Calculated properties

At the DFT-PBEsol level, Zn solute substituting for Mo at the edge dislocation with Burgers vector 1/2⟨111⟩ in molybdenum in Im-3m, No. 229 (b = 1/2⟨111⟩, line direction ⟨112⟩, slip plane (110), defect spacing of 7.7 Å along the line) shows a distance from Zn to its nearest atom (in the bulk) of 2.74 Å and a Löwdin charge of Zn (in the bulk) of 1.06 e.
At the DFT-r2SCAN level, Zn interstitial in a-AlN (charge state q = +1, lowest-energy site per supercell, averaged over supercells) (remark: this method missed its lab check; a learned potential made the glass) shows a distance from Zn to its nearest atom of 1.90 Å.
According to DFT-r2SCAN, interstitial Zn in amorphous BN with sp²-hybridized bonding (charge state q = 0, lowest-energy site per supercell, averaged over supercells) (remark: this method missed its lab check; the glass is a bond-switching model) has a distance from Zn to its nearest atom of 1.94 Å.
According to DFT-r2SCAN, an extra Zn atom in organosilicate glass (SiCOH) with one methyl group to each Si (charge state q = +1, lowest-energy site per supercell, averaged over supercells) (remark: this method missed its lab check; the glass is a bond-switching model) has a distance from Zn to its nearest atom of 2.14 Å.